Calculated properties

## Zr3SSeTe4 (P3m1)
hybrid DFT (HSE06) results
electronic DOS in a window of about ±0.2 eV centered on the Fermi energy: 0.114 states/eV per atom